rhombohedral InAlO3 in R3c, (11-20) surface plane, 7.7 Å thick film; optB88-vdW; electron affinity χ 5.01 eV